Computed values

At the GGA-PBEsol level, barium on the rubidium site (BaRb) in trigonal Cs3RbK2Bi2 [P3m1, No. 156] (1/4 substitution) shows a density of states within about 0.4 eV of the Fermi level of 0.277 states/eV per atom.
At the GGA-PBEsol level, BiAs3Se3O4 [Amm2] shows a density of states within about 0.4 eV of the Fermi level of 0.099 states/eV per atom.
According to r2SCAN+D3(BJ), a neutral indium interstitial (In(i)) in monoclinic Sr3Ag2In9 [C2/m, No. 12] (supercell of 28 atoms) has a density of states within about 0.4 eV of the Fermi level of 0.311 states/eV per atom.
At the HISS level, Bi substituting for W in VWCr2 [P4/mmm] (1 in 8) shows a density of states within about 0.4 eV of the Fermi level of 0.437 states/eV per atom.